Simulation summary

With r²SCAN with HSE06 band edges, we obtain for a Pd2Si/GaSb (001) Schottky junction (remark: this method failed a lab check: a barrier's change between two contacts on one III–V crystal; this method failed a lab check: a barrier's change between two nitrides or other such compounds on Si or Ge) an electron barrier of 0.354 eV and a hole barrier of 0.183 eV.
With HSE06 + SOC, we obtain for the interface of Si1−xSnx (x = 0.09375) with Ge, (001) orientation, at the in-plane lattice constant of Si an electron barrier from the first layer into the second of 0.429 eV, a theoretical first layer's gap of 0.693 eV and a theoretical second layer's gap of 0.455 eV.
With r²SCAN+rVV10, we obtain for I41/a CaMoO4(001) on I41/a CaWO4(001) a work of separation of 1.48 J/m², a shortest distance across of 2.42 Å and an interface dipole of 0.0213 eV.
With r²SCAN+rVV10, we obtain for Fm-3m Co2MnGe(100) on P4/nmm PbClF(001) a shortest distance across of 2.44 Å and an interface dipole of -0.440 eV.
With r²SCAN with HSE06 band edges, we obtain for the Ni3Au/ZrO2 interface (remark: a learned potential made the glass; doubtful) a hole barrier of 3.44 eV.
Calculations on R-3m RbLaS2(10-14) on P42/mnm TiO2(100) with r²SCAN+rVV10 yield a work of separation of 0.689 J/m², a shortest distance across of 2.34 Å and an interface dipole of -1.40 eV.
Calculations on ZrNi3 (10-11) deposited on Th3N4 (0001) with r²SCAN+rVV10 yield a shortest distance across of 1.93 Å and an interface dipole of 1.26 eV.
Calculations on AlPO4 (0001) with a rhombohedral Ga2O3 (0001) overlayer with r²SCAN+rVV10 with HSE06 band edges yield a valence offset (film less substrate) of 0.874 eV and a conduction offset (film less substrate) of -2.33 eV.
Calculations on the Pd (001)–La2SiO5 (−101) (X1 oxyorthosilicate type) interface with r²SCAN+rVV10 yield a spacing of 1.70 Å.
With r²SCAN+rVV10, we obtain for I-42m V3S(110) on Fm-3m MgO(100) a shortest distance across of 2.14 Å and an interface dipole of 1.56 eV.
Calculations on the interface of In0.125Al0.875As0.875P0.125 with AlAs, (001) orientation, at the in-plane lattice constant of AlAs0.9375Sb0.0625 with HSE06 + SOC yield an electron barrier from the first layer into the second of -0.0219 eV, a hole barrier from the first layer into the second of 0.0343 eV, a theoretical first layer's gap of 1.93 eV and a theoretical second layer's gap of 1.95 eV.
Calculations on TaN (10-10) (P-6m2) deposited on ScNiBi (100) with r²SCAN+rVV10 yield a shortest distance across of 1.99 Å and an interface dipole of 1.56 eV.
With r²SCAN+rVV10, we obtain for Fm-3m HfC(100) on P63/mmc Zr(0001) a work of separation of 3.07 J/m², a shortest distance across of 2.29 Å and a contact potential of -0.163 eV.
Calculations on the Sn3Hf/Al2O3 interface with r²SCAN (remark: a learned potential made the glass; this method failed a lab check: effective work function on HfO₂) yield an effective work function of 4.29 eV.
With r²SCAN+rVV10, we obtain for TiN (100) deposited on Ba2PbO4 (001) a shortest distance across of 1.76 Å and an interface dipole of 0.662 eV.
Calculations on N2ScTi2 (Immm) with r²SCAN yield a density of 4.54 g/cm³, an energy above competing phases of 49 meV/atom, a cohesive energy of 6.29 eV/atom and a states at Fermi level of 0.51 per eV per atom.